r2SCAN+rVV10 run on lutetium(III) sulfide (space group R-3m, rhombohedral), -1% (0001) biaxial strain finished: hole mass (harmonic mean over directions) = 0.783 m_e
SCAN run on SnSiO4 (space group Cc) (remark: doubtful) finished: hole mass (harmonic mean over directions) = 3.648 m_e
rVV10 run on C51H33Cl3O4S4 (space group P1) finished: hole mass (harmonic mean over directions) = 4.292 m_e
GLLB-SC run on C6H2F4O2 (space group P21/c), +2% biaxial strain in the (010) plane (remark: doubtful) finished: hole mass (harmonic mean over directions) = 8.726 m_e
rev-vdW-DF2 run on WMo3S6Se2 (space group Imm2, orthorhombic) finished: hole mass (harmonic mean over directions) = 0.816 m_e
BLYP run on In2Ga3N5 (space group R3m, rhombohedral) finished: hole mass (harmonic mean over directions) = 0.215 m_e
DFT (LDA) run on RbLiH2Br2Cl2 (space group C2, monoclinic) finished: hole mass (harmonic mean over directions) = 1.592 m_e
optB88-vdW run on C22H24S2 (space group P-1, triclinic), under 2 GPa (remark: doubtful) finished: hole mass (harmonic mean over directions) = 2.455 m_e
DFT-r2SCAN run on Sr3SiO (space group Pnma), +6.75% shear strain between [010] and [001] finished: hole mass (harmonic mean over directions) = 0.230 m_e, energy relative to the unstrained cell = 13.07 meV/atom, shear stress = 2.376 GPa
SCAN run on La2TaNbO8 (space group C2, monoclinic), +1.6% (100) biaxial strain (remark: doubtful) finished: hole mass (harmonic mean over directions) = 1.769 m_e
HSE06+D3(BJ) run on C4H8N3O4As (space group P1), at 1 GPa (remark: doubtful) finished: hole mass (harmonic mean over directions) = 4.652 m_e
DFT-PBEsol run on HfTiNi2Si2 (space group R3m, rhombohedral), -1.5% (0001) biaxial strain finished: hole mass (harmonic mean over directions) = 0.921 m_e, energy relative to the unstrained cell = 7.263 meV/atom, mean in-plane stress, positive in tension = -5.197 GPa